With LDA on r2SCAN+rVV10 geometries, we obtain for a free-standing (111) film of 6 cation layers cut from polar orthorhombic (Pca21) ZrO2 (polar axis c, with 1 × (OH⁻ added on the positive face and H⁺ added on the negative face), doped with 1 Al for Zr and 1 interstitial H per 46 Å² cell, dopants in the outermost cation layer at the polarization's positive face) (remark: not checked against measurements; sensitive to the arrangement of H) a vacuum-level step change ΔΔE_vac (doped minus undoped, positive minus negative side of the polarisation) of 0.26 eV.
With LDA on r2SCAN+rVV10 geometries, we obtain for a wurtzite AlN (0001) slab model (space group P63mc, 7 cation layers, no substrate) (2×2 supercell, 3 × (OH⁻ on the +P face, H⁺ on the −P face), 1 La_Al per 33 Å² cell in the outermost −P cation layer) (remark: not checked against measurements; includes a lasting rearrangement of the host; sensitive to the arrangement of H) a vacuum-level step change ΔΔE_vac (doped minus undoped, positive minus negative side of the polarisation) of 1.67 eV.
With r2SCAN+rVV10, we obtain for a wurtzite ZnO (0001) slab model (space group P63mc, 7 cation layers, no substrate) (2×2 lateral cell, 2 adsorbed OH⁻ on the positive polar face and 2 H⁺ on the negative one, 1 Mg on Zn sites per 36 Å² in the central layers of the film) (remark: not checked against measurements; sensitive to the arrangement of H; its sign can depend on which middle layer the dopants took) a vacuum-level step change ΔΔE_vac (doped minus undoped, positive minus negative side of the polarisation) of 0.02 eV.
Calculations on a free-standing (001) slab of polar orthorhombic (Pca21) ZrO$_2$ with 6 cation layers (c-axis polarization, 1×2 cell (53 Å²) containing 1 O vacancy and 2 In in place of Zr, the dopants in the outermost cation plane on the P+ side, with 2 OH⁻ adsorbed on P+ and 2 H⁺ on P−) with r2SCAN on r2SCAN+rVV10 geometries (remark: not checked against measurements; includes a lasting rearrangement of the host; sensitive to the arrangement of H) yield a vacuum-level step change ΔΔE_vac (doped minus undoped, positive minus negative side of the polarisation) of 0.72 eV.